1. Si, complex formed by substitutional Sn and interstitial H, charge 0, spin 1/2, about C3v symmetry, nucleus: Si with 1 H at 1.56 Å, 3 Si at 2.34 to 2.35 Å and 1 Sn at 2.83 Å, 2.83 Å from the atom with the most spin: PBEsol on HSE06 geometries (remark: this charge is never the stable one; sensitive to the k-mesh; the isotropic part lacks core polarization) isotropic HFCC of ²⁹Si -15.4 MHz, A_dip(²⁹Si) (A∥ = A_iso + 2A_dip) -0.78 MHz
2. 4H-SiC [P63mc], Cu on Si's site, 4H polytype, charge +1, spin 1, on the hexagonal site of Si, about C1 symmetry, nucleus: Si with 4 C at 1.86 to 1.89 Å, 1.86 Å from the atom with the most spin: hybrid DFT (HSE06) (remark: rough, as it's sensitive to the k-mesh; the isotropic part lacks core polarization) isotropic HFCC of ²⁹Si 9.03 MHz, A_dip(²⁹Si) (A∥ = A_iso + 2A_dip) -0.62 MHz
3. beta-Si₃N₄, complex formed by a C-on-Si substitution and a N vacancy, charge 0, spin 1/2, on the N site with 3 Si at a mean 1.73 Å, about Cs symmetry, nucleus: Si with 4 N at 1.72 to 1.78 Å, 2.83 Å from the atom with the most spin, mean of 2 alike: PBEsol on HSE06 geometries (remark: the isotropic part lacks core polarization) isotropic HFCC of ²⁹Si -29.4 MHz, A_dip(²⁹Si) (A∥ = A_iso + 2A_dip) -1.76 MHz